r²SCAN+rVV10 predicts that a shorted capacitor of wurtzite AlN (0001) between WSi2(110) electrodes (8 cation planes thick, tetragonal WSi2 strained to fit the film, abrupt single-domain model, polarized from bottom to top, with one N vacancy in the outermost layer at the bottom interface, one per 75 Å², neutral cell) (remark: not checked against measurements; an electrode reconstructed) has an uncorrected energy cost of creating a vacancy, taking N₂ at 0 K as the reference state of 3.42 eV, a ΔN_e (Bader, defect to bottom electrode's own atoms) of 1.94 and a number of electrons donated by the defect to the top electrode's own atoms (Bader analysis) of 0.02.